DFT results

According to r2SCAN+rVV10, Li2ZrCl6 (P-31m) has an electron DOS mass of 14.27 m_e, a valence-band DOS effective mass of 3.73 m_e, a smallest splitting between the lowest and next conduction bands near the conduction band minimum of 0.01 eV, an effective electron mass mn* in the direction of lowest mass of 3.74 m_e, a heaviest principal electron mass of 15.27 m_e and an energy of the lowest opposite-spin conduction state above the conduction band minimum of 0.00 eV. According to a calculation of effective masses (r2SCAN on HSE06's structure, without spin-orbit coupling), CsNbOBr4 (No. 5) has an electron DOS mass of 4.79 m_e, a valence-band DOS effective mass of 6.26 m_e, an average hole effective mass of 4.94 m_e, a smallest splitting between the lowest and next conduction bands near the conduction band minimum of 1.03 eV, an effective electron mass mn* in the direction of lowest mass of 2.20 m_e and a heaviest principal electron mass of 11.61 m_e. According to r2SCAN, without spin-orbit coupling, at 300 K, pyrochlore Y2Hf2O7 (No. 227) has an electron DOS mass of 0.69 m_e and a valence-band DOS effective mass of 3.97 m_e. At the r2SCAN meta-GGA level, RbAlP (No. 12) shows an electron DOS mass of 0.92 m_e, a valence-band DOS effective mass of 1.21 m_e, a smallest splitting between the lowest and next conduction bands near the conduction band minimum of 0.94 eV, an effective electron mass mn* in the direction of lowest mass of 0.33 m_e, a heaviest principal electron mass of 1.76 m_e and an energy of the lowest opposite-spin conduction state above the conduction band minimum of 0.00 eV. According to a calculation of effective masses (r2SCAN on HSE06's structure, without spin-orbit coupling), monoclinic AlNbO4 (No. 12) has an electron DOS mass of 3.49 m_e, a valence-band DOS effective mass of 6.92 m_e, an average hole effective mass of 4.28 m_e, a smallest splitting between the lowest and next conduction bands near the conduction band minimum of 0.34 eV, an effective electron mass mn* in the direction of lowest mass of 0.69 m_e and an energy of the lowest opposite-spin conduction state above the conduction band minimum of 0.00 eV. According to a calculation of effective masses (r2SCAN on HSE06's structure, without spin-orbit coupling), MgTiN2 (I41/amd) has an electron DOS mass of 0.48 m_e, a valence-band DOS effective mass of 0.74 m_e, an average hole effective mass of 0.55 m_e, a smallest splitting between the lowest and next conduction bands near the conduction band minimum of 1.42 eV, an effective electron mass mn* in the direction of lowest mass of 0.23 m_e and a heaviest principal electron mass of 2.30 m_e. According to r2SCAN+rVV10, AgMg2GaTe4 (I-42m) has an electron DOS mass of 0.30 m_e, a valence-band DOS effective mass of 0.99 m_e, a smallest splitting between the lowest and next conduction bands near the conduction band minimum of 0.82 eV, an effective electron mass mn* in the direction of lowest mass of 0.23 m_e, a heaviest principal electron mass of 0.28 m_e and an energy of the lowest opposite-spin conduction state above the conduction band minimum of 0.00 eV. According to r2SCAN meta-GGA, Ca5(AsO4)3F (P63/m) has an electron DOS mass of 0.50 m_e, a valence-band DOS effective mass of 17.63 m_e, a smallest splitting between the lowest and next conduction bands near the conduction band minimum of 1.43 eV, an effective electron mass mn* in the direction of lowest mass of 0.48 m_e, a heaviest principal electron mass of 0.56 m_e and an energy of the lowest opposite-spin conduction state above the conduction band minimum of 0.00 eV. According to r2SCAN+rVV10, without spin-orbit coupling, at 300 K, BaPb3Te4 (Cmmm) has an electron DOS mass of 0.31 m_e and a valence-band DOS effective mass of 1.31 m_e. According to r2SCAN meta-GGA, apatite-type Sr5(PO4)3F has an electron DOS mass of 0.49 m_e, a valence-band DOS effective mass of 13.12 m_e, a smallest splitting between the lowest and next conduction bands near the conduction band minimum of 1.15 eV, an effective electron mass mn* in the direction of lowest mass of 0.49 m_e, a heaviest principal electron mass of 0.50 m_e and an energy of the lowest opposite-spin conduction state above the conduction band minimum of 0.00 eV. At the r2SCAN, without spin-orbit coupling, at 300 K level, Sr2Ag2ZrS5 (No. 12) shows an electron DOS mass of 0.85 m_e and a valence-band DOS effective mass of 0.76 m_e. According to r2SCAN meta-GGA, orthorhombic Y2TiO5 (Pnma) has an electron DOS mass of 4.91 m_e, a valence-band DOS effective mass of 6.43 m_e, a smallest splitting between the lowest and next conduction bands near the conduction band minimum of 0.00 eV, an effective electron mass mn* in the direction of lowest mass of 1.50 m_e, an energy of the lowest opposite-spin conduction state above the conduction band minimum of 0.00 eV and an energy separation to the next conduction band at the CBM of 0.01 eV. According to a calculation of effective masses (r2SCAN on HSE06's structure, without spin-orbit coupling), Cs2SiH6 (No. 225) has an electron DOS mass of 0.44 m_e, a valence-band DOS effective mass of 5.07 m_e, an average hole effective mass of 2.86 m_e, a smallest splitting between the lowest and next conduction bands near the conduction band minimum of 3.39 eV, an effective electron mass mn* in the direction of lowest mass of 0.45 m_e and a heaviest principal electron mass of 0.45 m_e. At the r2SCAN meta-GGA level, CsBr3 (No. 62) shows an electron DOS mass of 12.63 m_e, a valence-band DOS effective mass of 6.76 m_e, a smallest splitting between the lowest and next conduction bands near the conduction band minimum of 0.00 eV, an effective electron mass mn* in the direction of lowest mass of 8.13 m_e, a heaviest principal electron mass of 40.56 m_e and an energy of the lowest opposite-spin conduction state above the conduction band minimum of 0.00 eV. At the r2SCAN+rVV10 level, Ba5In4Sb6 (Pmmn) shows an electron DOS mass of 0.91 m_e, a valence-band DOS effective mass of 0.49 m_e, a smallest splitting between the lowest and next conduction bands near the conduction band minimum of 0.00 eV, an effective electron mass mn* in the direction of lowest mass of 0.33 m_e, a heaviest principal electron mass of 1.01 m_e and an energy of the lowest opposite-spin conduction state above the conduction band minimum of 0.00 eV. According to r2SCAN+rVV10, double perovskite Cs2AgAsCl6 has an electron DOS mass of 0.89 m_e, a valence-band DOS effective mass of 1.12 m_e, a smallest splitting between the lowest and next conduction bands near the conduction band minimum of 2.05 eV, an effective electron mass mn* in the direction of lowest mass of 0.36 m_e, a heaviest principal electron mass of 0.36 m_e and an energy of the lowest opposite-spin conduction state above the conduction band minimum of 0.00 eV. According to r2SCAN meta-GGA, SrTcN3 (C2/c) has an electron DOS mass of 6.68 m_e, a valence-band DOS effective mass of 4.74 m_e, a smallest splitting between the lowest and next conduction bands near the conduction band minimum of 0.01 eV, an effective electron mass mn* in the direction of lowest mass of 1.95 m_e, a heaviest principal electron mass of 9.02 m_e and an energy of the lowest opposite-spin conduction state above the conduction band minimum of 0.00 eV. According to r2SCAN+rVV10, Bi2Sn3Te6 (No. 166) has an electron DOS mass of 0.65 m_e, a valence-band DOS effective mass of 0.33 m_e, a smallest splitting between the lowest and next conduction bands near the conduction band minimum of 0.07 eV, an effective electron mass mn* in the direction of lowest mass of 0.19 m_e, a heaviest principal electron mass of 0.75 m_e and an energy of the lowest opposite-spin conduction state above the conduction band minimum of 0.00 eV. At the r2SCAN meta-GGA level, Lu2Zr2O7 (No. 12) shows an electron DOS mass of 0.51 m_e, a valence-band DOS effective mass of 3.45 m_e, a smallest splitting between the lowest and next conduction bands near the conduction band minimum of 0.61 eV, an effective electron mass mn* in the direction of lowest mass of 0.47 m_e, a heaviest principal electron mass of 0.56 m_e and an energy of the lowest opposite-spin conduction state above the conduction band minimum of 0.00 eV. According to a calculation of effective masses (r2SCAN on HSE06's structure, without spin-orbit coupling), zinc-blende MgSe (F-43m) has an electron DOS mass of 0.22 m_e, a valence-band DOS effective mass of 4.95 m_e, an average hole effective mass of 1.32 m_e, a smallest splitting between the lowest and next conduction bands near the conduction band minimum of 4.30 eV, an effective electron mass mn* in the direction of lowest mass of 0.22 m_e and a heaviest principal electron mass of 0.22 m_e. According to r2SCAN meta-GGA, ZrTe2O8 (No. 15) has an electron DOS mass of 0.47 m_e, a valence-band DOS effective mass of 2.75 m_e, a smallest splitting between the lowest and next conduction bands near the conduction band minimum of 1.35 eV, an effective electron mass mn* in the direction of lowest mass of 0.39 m_e, a heaviest principal electron mass of 0.58 m_e and an energy of the lowest opposite-spin conduction state above the conduction band minimum of 0.00 eV. According to r2SCAN+rVV10, InAlO3 (No. 194) has an electron DOS mass of 0.29 m_e, a valence-band DOS effective mass of 6.21 m_e, a smallest splitting between the lowest and next conduction bands near the conduction band minimum of 1.47 eV, an effective electron mass mn* in the direction of lowest mass of 0.29 m_e, a heaviest principal electron mass of 0.31 m_e and an energy of the lowest opposite-spin conduction state above the conduction band minimum of 0.00 eV. According to a calculation of effective masses (r2SCAN on HSE06's structure, without spin-orbit coupling), Pb4ZrTi3O12 (No. 107) has an electron DOS mass of 3.69 m_e, a valence-band DOS effective mass of 1.04 m_e, an average hole effective mass of 0.62 m_e, a smallest splitting between the lowest and next conduction bands near the conduction band minimum of 0.42 eV, an effective electron mass mn* in the direction of lowest mass of 0.80 m_e and an energy of the lowest opposite-spin conduction state above the conduction band minimum of 0.00 eV. At the r2SCAN meta-GGA level, Ti3O3N2 (No. 63) shows an electron DOS mass of 1.63 m_e, a valence-band DOS effective mass of 0.95 m_e, a smallest splitting between the lowest and next conduction bands near the conduction band minimum of 0.04 eV, an effective electron mass mn* in the direction of lowest mass of 0.50 m_e, a heaviest principal electron mass of 3.68 m_e and an energy of the lowest opposite-spin conduction state above the conduction band minimum of 0.00 eV. According to a calculation of effective masses (r2SCAN on HSE06's structure, without spin-orbit coupling), InAlSb2 (No. 115) has an electron DOS mass of 0.15 m_e, a valence-band DOS effective mass of 0.73 m_e, an average hole effective mass of 0.32 m_e, a smallest splitting between the lowest and next conduction bands near the conduction band minimum of 0.31 eV, an effective electron mass mn* in the direction of lowest mass of 0.11 m_e and a heaviest principal electron mass of 0.13 m_e. According to r2SCAN meta-GGA, K2BeSe2 (No. 72) has an electron DOS mass of 0.29 m_e, a valence-band DOS effective mass of 2.85 m_e, a smallest splitting between the lowest and next conduction bands near the conduction band minimum of 0.89 eV, an effective electron mass mn* in the direction of lowest mass of 0.28 m_e, a heaviest principal electron mass of 0.32 m_e and an energy of the lowest opposite-spin conduction state above the conduction band minimum of 0.00 eV. At the r2SCAN meta-GGA level, Ca2BeN2 (No. 139) shows an electron DOS mass of 0.36 m_e, a valence-band DOS effective mass of 2.99 m_e, a smallest splitting between the lowest and next conduction bands near the conduction band minimum of 1.47 eV, an effective electron mass mn* in the direction of lowest mass of 0.28 m_e, a heaviest principal electron mass of 0.43 m_e and an energy of the lowest opposite-spin conduction state above the conduction band minimum of 0.00 eV. At the r2SCAN meta-GGA level, Bi12RuO20 (I23) shows an electron DOS mass of 2.69 m_e, a valence-band DOS effective mass of 11.30 m_e, a smallest splitting between the lowest and next conduction bands near the conduction band minimum of 0.00 eV, an effective electron mass mn* in the direction of lowest mass of 1.01 m_e, a heaviest principal electron mass of 1.01 m_e and an energy of the lowest opposite-spin conduction state above the conduction band minimum of 0.00 eV. As measured, GaAs (F-43m) has an electron mass of 0.065 m_e (zincblende, 300 K). According to r2SCAN+rVV10, zincblende GaAs (No. 216) has an electron DOS mass of 0.06 m_e, a valence-band DOS effective mass of 1.22 m_e, a smallest splitting between the lowest and next conduction bands near the conduction band minimum of 2.87 eV, an effective electron mass mn* in the direction of lowest mass of 0.06 m_e, a heaviest principal electron mass of 0.06 m_e and an energy of the lowest opposite-spin conduction state above the conduction band minimum of 0.00 eV. At the r2SCAN+rVV10, without spin-orbit coupling, at 300 K level, KScS2 (R-3m) shows an electron DOS mass of 1.88 m_e and a valence-band DOS effective mass of 1.54 m_e. According to a calculation of effective masses (r2SCAN on HSE06+D3's structure, without spin-orbit coupling), In2S5 (No. 15) has an electron DOS mass of 0.39 m_e, a valence-band DOS effective mass of 1.82 m_e, an average hole effective mass of 1.95 m_e, a smallest splitting between the lowest and next conduction bands near the conduction band minimum of 0.00 eV, an effective electron mass mn* in the direction of lowest mass of 0.32 m_e and a heaviest principal electron mass of 0.49 m_e. In the lab, ZnTe (F-43m) shows a hole mass of 0.68 m_e and an electron mass of 0.12 m_e (weighted average over directions). According to a calculation of effective masses (r2SCAN on HSE06's structure, without spin-orbit coupling), zincblende ZnTe has an electron DOS mass of 0.11 m_e, a valence-band DOS effective mass of 1.59 m_e, an average hole effective mass of 0.51 m_e, a smallest splitting between the lowest and next conduction bands near the conduction band minimum of 2.96 eV, an effective electron mass mn* in the direction of lowest mass of 0.12 m_e and a heaviest principal electron mass of 0.12 m_e.